Calculated properties

| Crystal | Symmetry | System | Functional | Energy relative to the unstrained cell [meV/atom] | Uniaxial stress, positive in tension [GPa] |
|---|---|---|---|---|---|
| intermetallic Mn2PtGa | Pmmm | +2% [010] uniaxial strain, lateral dimensions fixed | MACE-MPA-0 (machine-learned potential) | 3.439 | 3.880 |